Simulation summary

Task: estimate the MACE-MPA-0 (machine-learned potential) result for ScSi2NbO8 (I-4m2) (+1.2% biaxial strain in the (001) plane).
Answer: total energy per atom referenced to zero strain 2.946 meV/atom and mean biaxial stress (tension positive) 3.533 GPa

Task: estimate the r2SCAN meta-GGA result for CaCO3 (Pnma) (+2.4% biaxial strain in the (001) plane).
Answer: total energy per atom referenced to zero strain 3.654 meV/atom and mean biaxial stress (tension positive) 2.077 GPa

Task: estimate the EAM (force field) result for TaW5Mo2 (Pm) (-1% biaxial strain in the (010) plane).
Answer: total energy per atom referenced to zero strain 5.144 meV/atom and mean biaxial stress (tension positive) -5.222 GPa

Q: What does DFT-LDA give for chalcopyrite magnesium silicon nitride (I-42d) (-1.2% biaxial strain in the (001) plane)?
A: The total energy per atom referenced to zero strain is 1.631 meV/atom and the mean biaxial stress (tension positive) is -2.101 GPa.